Calculated properties

1. ordered Zr₀.₅Ti₀.₅NbN₂ (P3m1): r²SCAN a-axis lattice constant 3.015 Å, unit cell dimension c 10.88 Å
2. AlGa₂ScO₆ (C2/c), (001) slab, t_film = 7.7 Å: BEEF-vdW electron affinity (EA) 4.23 eV